Within r²SCAN, an O atom (bonded to 3 In and 1 Zn; 3.75 Å from the defect) at an O vacancy (charge +2; the missing O was bonded to 2 In and 2 Zn; nearest metals Zn at 2.1 Å, In at 2.3 Å, In at 2.3 Å, Zn at 2.4 Å and Zn at 3.5 Å) in amorphous In-Ga-Zn-O (In:Ga:Zn = 2:1:3) (remark: such values missed their lab check; a learned potential made the glass) is found to have a ¹⁷O quadrupole coupling constant (C_Q) of -2.44 MHz and a quadrupole asymmetry parameter η of 0.89.
Within HSE06 on r2SCAN geometries, an O atom (bonded to 1 In and 2 Ga; 2.46 Å from the defect) at an O vacancy holding two H (charge 0; as two H on metals; the missing O was bonded to 2 In, 1 Ga and 1 Zn; nearest metals In at 2.0 Å, In at 2.2 Å, Ga at 2.3 Å, Zn at 2.8 Å and Ga at 3.3 Å) in amorphous In-Ga-Zn-O (In:Ga:Zn = 3:1:2) (remark: such values missed their lab check; a learned potential made the glass; includes a lasting rearrangement of the glass) is found to have a ¹⁷O quadrupole coupling constant (C_Q) of 3.92 MHz.
An O atom (bonded to 1 In and 2 Ga at 1.87 to 2.11 Å) in amorphous In-Ga-Zn-O (In:Ga:Zn = 3:2:1) (defect-free, melt-quenched sample 5) was studied in LAK on r2SCAN geometries (remark: such values missed their lab check; a learned potential made the glass), where its ¹⁷O quadrupole coupling constant (C_Q) equals 5.31 MHz.
Within LAK on r2SCAN geometries, an O atom (bonded to 1 Ga and 2 Zn; 2.93 Å from the defect) at an O vacancy holding one H (charge +1; as H on metal; the missing O was bonded to 2 Ga and 1 Zn; nearest metals Zn at 1.9 Å, Ga at 2.0 Å, Ga at 3.1 Å, Zn at 3.3 Å and Zn at 3.5 Å) in a-GaZnO (Ga:Zn = 1:1) (remark: such values missed their lab check; a learned potential made the glass) is found to have a ¹⁷O quadrupole coupling constant (C_Q) of 5.26 MHz.
Within HSE06 on r2SCAN geometries, an O atom (bonded to 1 In, 1 Ga and 2 Zn; 2.79 Å from the defect) at an O vacancy with one H 2.1 Å away (charge -1; as H on metal; the missing O was bonded to 1 In, 1 Ga and 1 Zn; the metals nearest to the vacant site are Zn at 1.5 Å, Ga at 1.6 Å, In at 2.4 Å, Ga at 3.1 Å and Zn at 3.3 Å) in amorphous In-Ga-Zn-O (In:Ga:Zn = 1:3:2) (remark: such values missed their lab check; a learned potential made the glass; the structure isn't a minimum in HSE06; metals trap two of the electrons, and in HSE06 such forms are almost never as stable as charge +1) is found to have a ¹⁷O quadrupole coupling constant (C_Q) of 1.57 MHz.
Within LAK on r2SCAN geometries, an O atom (bonded to 3 Ga; 2.83 Å from the defect) at an O vacancy holding two H (charge +2; as one H on metal and a hydroxyl; the missing O was bonded to 2 Ga and 1 Zn; nearest metals Ga at 1.7 Å, Zn at 2.0 Å, Ga at 2.5 Å, Zn at 2.9 Å and Ga at 3.1 Å) in a-GaZnO (Ga:Zn = 2:1) (remark: such values missed their lab check; a learned potential made the glass; includes a lasting rearrangement of the glass) is found to have a ¹⁷O quadrupole coupling constant (C_Q) of 4.83 MHz.
An O atom (bonded to 2 Ga and 1 Zn at 1.81 to 1.96 Å) in a-GaZnO (Ga:Zn = 1:2) (defect-free, melt-quenched sample 3) was studied in r2SCAN with semicore states (remark: such values missed their lab check; a learned potential made the glass), where its ¹⁷O quadrupole coupling constant (C_Q) equals 5.79 MHz.
Within HSE06 on r2SCAN geometries, an O atom (bonded to 3 In and 1 Zn; 2.94 Å from the defect) at an O vacancy (charge 0; the missing O was bonded to 5 Zn; nearest metals Zn at 1.7 Å, Zn at 1.8 Å, Zn at 2.0 Å, Zn at 2.1 Å and Zn at 2.5 Å) in a-InZnO (In:Zn = 1:2) (remark: such values missed their lab check; a learned potential made the glass; it may ionize in a larger cell) is found to have a ¹⁷O quadrupole coupling constant (C_Q) of 2.54 MHz.
An O atom (bonded to 3 In and 1 Ga at 2.00 to 2.21 Å) in amorphous In-Ga oxide (In:Ga = 2:1) (defect-free, quenched sample 7) was studied in LAK on r2SCAN geometries (remark: such values missed their lab check; a learned potential made the glass), where its ¹⁷O quadrupole coupling constant (C_Q) equals -2.57 MHz.
Within HSE06 on r2SCAN geometries, an O atom (bonded to 4 In; 3.10 Å from the defect) at interstitial H (charge -1; as H on metal; nearest metals In at 1.8 Å, In at 2.1 Å, In at 2.4 Å, Zn at 3.0 Å and Zn at 3.1 Å) in a-InZnO (In:Zn = 2:1) (remark: such values missed their lab check; a learned potential made the glass; usually not the lowest form at this charge) is found to have a ¹⁷O quadrupole coupling constant (C_Q) of 2.50 MHz.
Within r²SCAN, an O atom (bonded to 3 In; 2.93 Å from the defect) at an O vacancy (charge +2; the missing O was bonded to 3 In; nearest metals In at 2.4 Å, In at 2.6 Å, In at 2.8 Å, In at 2.8 Å and Ga at 2.9 Å) in a-InGaO (In:Ga = 3:1) (remark: such values missed their lab check; a learned potential made the glass) is found to have a ¹⁷O quadrupole coupling constant (C_Q) of 5.19 MHz and a quadrupole asymmetry parameter η of 0.39.
Within r²SCAN, an O atom (bonded to 2 Ga; 2.88 Å from the defect) at an O vacancy holding one H (charge +1; as H on metal; the missing O was bonded to 2 In, 1 Ga and 1 Zn; nearest metals Ga at 2.1 Å, In at 2.2 Å, Zn at 2.3 Å, In at 2.9 Å and Ga at 3.5 Å) in amorphous In-Ga-Zn-O (In:Ga:Zn = 2:3:1) (remark: such values missed their lab check; a learned potential made the glass) is found to have a ¹⁷O quadrupole coupling constant (C_Q) of -4.88 MHz and a quadrupole asymmetry parameter η of 0.69.
An O atom (bonded to 1 In and 3 Zn; 3.83 Å from the defect) at an O vacancy (charge 0; the missing O was bonded to 2 In and 2 Zn; nearest metals In at 1.5 Å, Zn at 2.0 Å, In at 2.5 Å, Zn at 2.5 Å and Zn at 3.3 Å) in amorphous In-Zn oxide (In:Zn = 1:5) was studied in HSE06 on r2SCAN geometries (remark: such values missed their lab check; a learned potential made the glass; includes a lasting rearrangement of the glass), where its ¹⁷O quadrupole coupling constant (C_Q) equals -1.37 MHz.
An O atom (bonded to 4 Zn at 1.92 to 2.12 Å) in amorphous In-Zn oxide (In:Zn = 1:3) (defect-free, quenched sample 7) was studied in LAK on r2SCAN geometries (remark: such values missed their lab check; a learned potential made the glass), where its ¹⁷O quadrupole coupling constant (C_Q) equals 1.75 MHz.
An O atom (neighbours In at 2.03 Å (which has 4 O), Zn at 2.05 Å (3 O), In at 2.13 Å (5 O), In at 2.29 Å (6 O); 2.96 Å from the defect) at an O vacancy with one H 2.2 Å away (charge -1; as H on metal; the missing O was bonded to 1 In and 3 Zn; the metals nearest to the vacant site are Zn at 1.5 Å, In at 1.9 Å, Zn at 2.4 Å, Zn at 2.5 Å and Zn at 3.7 Å) in amorphous In-Ga-Zn-O (In:Ga:Zn = 2:1:2) was studied in LAK on r2SCAN geometries (remark: such values missed their lab check; a learned potential made the glass; metals trap two of the electrons, and in HSE06 such forms are almost never as stable as charge +1), where its ¹⁷O quadrupole coupling constant (C_Q) equals -2.25 MHz and its quadrupole asymmetry parameter η equals 0.74.
An O atom (bonded to 1 In and 3 Zn; 3.06 Å from the defect) at an O vacancy (charge 0; the missing O was bonded to 3 In; nearest metals In at 2.0 Å, In at 2.3 Å, In at 2.6 Å, Zn at 3.2 Å and Zn at 3.3 Å) in a-InZnO (In:Zn = 1:1) was studied in HSE06 on r2SCAN geometries (remark: such values missed their lab check; a learned potential made the glass; it may ionize in a larger cell), where its ¹⁷O quadrupole coupling constant (C_Q) equals -2.55 MHz.
Within r2SCAN with semicore states, an O atom (bonded to 1 In, 2 Ga and 1 Zn at 1.85 to 2.33 Å) in amorphous In-Ga-Zn-O (In:Ga:Zn = 1:2:1) (defect-free, melt-quenched sample 6) (remark: such values missed their lab check; a learned potential made the glass) is found to have a ¹⁷O quadrupole coupling constant (C_Q) of 4.03 MHz.
Within LAK on r2SCAN geometries, an O atom (bonded to 1 Ga and 2 Zn; 3.49 Å from the defect) at an O vacancy holding one H (charge +1; as H on metal; the missing O was bonded to 3 Ga; nearest metals Ga at 1.9 Å, Ga at 2.0 Å, Ga at 2.3 Å, Ga at 3.4 Å and Ga at 3.4 Å) in a-GaZnO (Ga:Zn = 5:1) (remark: such values missed their lab check; a learned potential made the glass) is found to have a ¹⁷O quadrupole coupling constant (C_Q) of 4.78 MHz.
An O atom (bonded to 4 In at 2.09 to 2.28 Å) (the lower in coupling of 2 such) in a-InZnO (In:Zn = 5:1) (defect-free, melt-quenched sample 5) was studied in LAK on r2SCAN geometries (remark: such values missed their lab check; a learned potential made the glass), where its ¹⁷O quadrupole coupling constant (C_Q) equals 1.35 MHz.
An O atom (bonded to 2 In and 1 Ga; to 3 In and 1 Ga without the defect; 3.63 Å from the defect) at interstitial H (charge +1; as a hydroxyl; nearest metals Ga at 2.3 Å, In at 2.6 Å, Ga at 2.7 Å, In at 2.9 Å and In at 2.9 Å) in a-InGaO (In:Ga = 1:5) was studied in LAK on r2SCAN geometries (remark: such values missed their lab check; a learned potential made the glass), where its ¹⁷O quadrupole coupling constant (C_Q) equals 4.59 MHz.
An O atom (bonded to 3 In; 4.00 Å from the defect) at an O vacancy with one H 3.3 Å away (charge -1; as H on metal; the missing O was bonded to 2 Ga and 1 Zn; the metals nearest to the vacant site are Ga at 1.6 Å, In at 2.0 Å, Ga at 2.2 Å, Zn at 3.3 Å and In at 3.7 Å) in amorphous In-Ga-Zn oxide (In:Ga:Zn = 10:1:1) was studied in LAK on r2SCAN geometries (remark: such values missed their lab check; a learned potential made the glass; it may ionize in a larger cell; metals trap two of the electrons, and in HSE06 such forms are almost never as stable as charge +1; includes a lasting rearrangement of the glass), where its ¹⁷O quadrupole coupling constant (C_Q) equals 4.25 MHz.
An O atom (of a hydroxyl; neighbours Ga at 1.87 Å (which has 4 O), Zn at 2.10 Å (4 O), Zn at 2.25 Å (4 O); H at 0.986 Å; 0.99 Å from the defect) at interstitial H (charge -1; as a hydroxyl; nearest metals Ga at 2.4 Å, Ga at 2.6 Å, Ga at 2.6 Å, Zn at 2.7 Å and Zn at 2.8 Å) in amorphous In-Ga-Zn oxide (In:Ga:Zn = 1:1:4) was studied in r²SCAN (remark: such values missed their lab check; a learned potential made the glass; it may ionize in a larger cell; metals trap two of the electrons, and in HSE06 such forms are almost never as stable as charge +1; includes a lasting rearrangement of the glass), where its ¹⁷O quadrupole coupling constant (C_Q) equals 5.39 MHz and its quadrupole asymmetry parameter η equals 0.80.
An O atom (bonded to 1 Ga and 3 Zn; 3.21 Å from the defect) at an O vacancy holding two H (charge 0; as two H on metals; the missing O was bonded to 1 Ga and 3 Zn; nearest metals Ga at 1.6 Å, Zn at 2.1 Å, Zn at 2.2 Å, Zn at 3.0 Å and Zn at 3.5 Å) in a-GaZnO (Ga:Zn = 1:5) was studied in r²SCAN (remark: such values missed their lab check; a learned potential made the glass; includes a lasting rearrangement of the glass), where its ¹⁷O quadrupole coupling constant (C_Q) equals 2.88 MHz and its quadrupole asymmetry parameter η equals 0.23.
An O atom (neighbours Ga at 1.84 Å (which has 4 O), Zn at 1.94 Å (4 O), In at 2.13 Å (5 O); 2.44 Å from the defect) at an O vacancy with one H 2.4 Å away (charge -1; as H on metal; the missing O was bonded to 2 In, 1 Ga and 1 Zn; the metals nearest to the vacant site are In at 1.5 Å, In at 1.8 Å, Zn at 2.6 Å, Ga at 2.9 Å and Zn at 3.7 Å) in amorphous In-Ga-Zn-O (In:Ga:Zn = 5:1:3) was studied in LAK on r2SCAN geometries (remark: such values missed their lab check; a learned potential made the glass; it may ionize in a larger cell; metals trap two of the electrons, and in HSE06 such forms are almost never as stable as charge +1), where its ¹⁷O quadrupole coupling constant (C_Q) equals 6.01 MHz and its quadrupole asymmetry parameter η equals 0.13.
An O atom (bonded to 2 In and 1 Ga at 1.88 to 2.10 Å) in amorphous In-Ga-Zn-O (In:Ga:Zn = 1:1:2) (defect-free, melt-quenched sample 8) was studied in LAK on r2SCAN geometries (remark: such values missed their lab check; a learned potential made the glass), where its ¹⁷O quadrupole coupling constant (C_Q) equals 3.59 MHz.
Within r²SCAN, an O atom (bonded to 3 In and 1 Ga; 2.57 Å from the defect) at interstitial H (charge -1; as H on metal; nearest metals Ga at 1.6 Å, In at 2.8 Å, In at 3.1 Å, In at 3.3 Å and Ga at 3.3 Å) in amorphous In-Ga-Zn-O (In:Ga:Zn = 4:1:1) (remark: such values missed their lab check; a learned potential made the glass; usually not the lowest form at this charge) is found to have a ¹⁷O quadrupole coupling constant (C_Q) of -2.43 MHz and a quadrupole asymmetry parameter η of 0.31.
An O atom (bonded to 2 In, 1 Ga and 1 Zn; 3.52 Å from the defect) at an O vacancy holding one H (charge -1; as H on metal; the missing O was bonded to 1 Ga and 3 Zn; nearest metals Zn at 1.6 Å, Zn at 1.8 Å, Ga at 1.9 Å, Zn at 2.0 Å and In at 3.4 Å) in amorphous InGaZnO4 was studied in LAK on r2SCAN geometries (remark: such values missed their lab check; a learned potential made the glass; metals trap two of the electrons, and in HSE06 such forms are almost never as stable as charge +1), where its ¹⁷O quadrupole coupling constant (C_Q) equals 2.82 MHz.
An O atom (bonded to 2 In and 1 Ga at 1.85 to 2.07 Å) in a-InGaO (In:Ga = 1:2) (defect-free, melt-quenched sample 3) was studied in LAK on r2SCAN geometries (remark: such values missed their lab check; a learned potential made the glass), where its ¹⁷O quadrupole coupling constant (C_Q) equals 4.20 MHz.
Within r²SCAN, an O atom (bonded to 1 Ga and 2 Zn; 3.83 Å from the defect) at interstitial H (charge +1; as a hydroxyl; nearest metals Ga at 2.4 Å, Ga at 2.4 Å, Zn at 2.4 Å, Ga at 2.8 Å and Zn at 3.1 Å) in amorphous In-Ga-Zn-O (In:Ga:Zn = 1:4:1) (remark: such values missed their lab check; a learned potential made the glass; the sign means little, as η is near 1) is found to have a ¹⁷O quadrupole coupling constant (C_Q) of 3.32 MHz and a quadrupole asymmetry parameter η of 0.97.
Within LAK on r2SCAN geometries, an O atom (bonded to 1 In, 1 Ga and 2 Zn; 3.93 Å from the defect) at interstitial H (charge -1; as a hydroxyl; nearest metals Zn at 2.5 Å, Zn at 2.6 Å, In at 2.7 Å, In at 2.8 Å and In at 3.1 Å) in amorphous In-Ga-Zn-O (In:Ga:Zn = 1:3:6) (remark: such values missed their lab check; a learned potential made the glass; metals trap two of the electrons, and in HSE06 such forms are almost never as stable as charge +1) is found to have a ¹⁷O quadrupole coupling constant (C_Q) of 2.31 MHz.
An O atom (bonded to 2 In and 1 Ga at 1.84 to 2.18 Å) in a-InGaO (In:Ga = 1:1) (defect-free, melt-quenched sample 5) was studied in r2SCAN with semicore states (remark: such values missed their lab check; a learned potential made the glass), where its ¹⁷O quadrupole coupling constant (C_Q) equals 6.49 MHz.
Within HSE06 on r2SCAN geometries, an O atom (bonded to 1 In, 1 Ga and 1 Zn; 3.40 Å from the defect) at an O vacancy with one H 3.7 Å away (charge -1; as H on metal; the missing O was bonded to 1 In, 1 Ga and 1 Zn; the metals nearest to the vacant site are In at 2.2 Å, In at 2.6 Å, Ga at 3.3 Å, Zn at 3.6 Å and Ga at 3.8 Å) in amorphous In-Ga-Zn oxide (In:Ga:Zn = 2:1:1) (remark: such values missed their lab check; a learned potential made the glass; it may ionize in a larger cell; metals trap two of the electrons, and in HSE06 such forms are almost never as stable as charge +1; includes a lasting rearrangement of the glass) is found to have a ¹⁷O quadrupole coupling constant (C_Q) of 4.08 MHz.